Simulation summary

Compound  Space group  Functional  Result
Ni8AlGe2  Immm  r²SCAN  mean Bader basin volume V_Bader of Ni 12.0 Å3; mean Bader basin volume V_Bader of Al 5.2 Å3; mean Bader basin volume V_Bader of Ge 12.7 Å3
Tl2In2Se3  C2/m  r2SCAN+rVV10  mean Bader basin volume V_Bader of Tl 31.4 Å3; mean Bader basin volume V_Bader of In 24.8 Å3; mean Bader basin volume V_Bader of Se 33.8 Å3
BaCaSn4  F-43m  r²SCAN  mean Bader basin volume V_Bader of Ba 29.2 Å3; mean Bader basin volume V_Bader of Ca 18.1 Å3; mean Bader basin volume V_Bader of Sn 34.1 Å3
Co2SnGe  P21/c  r²SCAN  mean Bader basin volume V_Bader of Co 12.6 Å3; mean Bader basin volume V_Bader of Sn 18.5 Å3; mean Bader basin volume V_Bader of Ge 14.5 Å3
Sm2Co7B3  P6/mmm  r²SCAN  mean Bader basin volume V_Bader of Sm 15.9 Å3; mean Bader basin volume V_Bader of Co 12.0 Å3; mean Bader basin volume V_Bader of B 8.5 Å3
CeWO5  C2/c  r²SCAN  mean Bader basin volume V_Bader of Ce 15.7 Å3; mean Bader basin volume V_Bader of W 8.6 Å3; mean Bader basin volume V_Bader of O 14.9 Å3
Sr2PtAs2  C2/m  r2SCAN+rVV10  mean Bader basin volume V_Bader of Sr 19.4 Å3; mean Bader basin volume V_Bader of Pt 27.7 Å3; mean Bader basin volume V_Bader of As 30.4 Å3
CsPbMoF6  Imma  r2SCAN+U  mean Bader basin volume V_Bader of Cs 37.7 Å3; mean Bader basin volume V_Bader of Pb 21.5 Å3; mean Bader basin volume V_Bader of Mo 13.3 Å3; mean Bader basin volume V_Bader of F 16.3 Å3